Simulation summary

AlSb, neutral Sb vacancy in a sheet, 36-atom cell | WC | density of states within about 0.4 eV of the Fermi energy 0.449 states/eV per atom
MgCdZnO3 (P21), neutral Mg vacancy, 24-atom cell, from the pure elements | SevenNet-0 (machine-learned potential) | energy of formation 7.68 eV
Hg5Se4Te (I-4m2) | DFT-PBEsol | softest optical mode frequency at q = 0 (negative if unstable) 16.52 cm-1
(100) ZnSiO3 surface (C2/m), 5.9 Å film | MACE-MPA-0 (machine-learned potential) | specific surface energy -0.44 J m-2
Ge2SiC3 (Cm), neutral C vacancy (site 1 of 3), 36-atom cell, from the pure elements | PBE+D3(BJ) (remark: doubtful: it includes the strain energy of another functional's geometry) | energy of formation 1.79 eV
SiGe (Pmma) | DFT-PBE | calculated bandgap energy 0.28 eV [experiment: Si0.5Ge0.5 (alloy, amorphous): optical gap = 1.45 eV (film, hydrogenated a-Si,Ge:H, about 50 at.% Ge, glow discharge, Tauc plot)]
C (R-3m), freestanding sheet, 2 layers | optB86b-vdW | softest optical mode frequency at q = 0 (negative if unstable) -35.66 cm-1
HfZrTiN3 (hafnium zirconium titanium nitride) (Imm2), neutral Ti vacancy defect, 30-atom cell | DFT-PBE | density of states within about 0.4 eV of the Fermi energy 0.289 states/eV per atom
InGa3S4 (indium gallium sulfide) (P3m1) | HSE06@PBE | calculated maximum gap around the Fermi energy 2.049 eV | calculated energy gap between occupied and unoccupied states 2.049 eV
TiSn2Se6 (titanium tin selenide), As atom occupying a Se lattice site (next to 3 Sn) in a sheet, 1 in 18 | DFT-PBE | work function φ 5.99 eV
Rh2Al9 (P21/c) | DFT-PBEsol | heat of formation -0.50 eV/atom
2H-SnS2, freestanding sheet, 1 layer | DFT-HSE06 | calculated bandgap energy 2.44 eV [experiment: SnS2 (P-3m1): band gap = 2.27 eV (monolayer)]